DFT results

Ba2InBi (Amm2) / PBE / lattice constant a: 4.893 Å / lattice constant b: 5.321 Å / lattice constant c: 12.98 Å / density: 5.880 g/cm³ / mean distance to the nearest neighbour: 3.431 Å / shortest distance from Bi to its first shell of neighbours: 3.175 Å
rutile VO₂ / r2SCAN (remark: doubtful) / lattice constant a: 4.569 Å / lattice constant c: 2.774 Å / density: 4.757 g/cm³ / mean distance to the nearest neighbour: 1.903 Å / shortest distance from O to its first shell of neighbours: 1.903 Å / longest distance from O to its first shell of neighbours: 1.927 Å [observed: a = 4.54 Å (rutile, X-ray diffraction), density = 4.65 g/cm³ (C4 (rutile type))]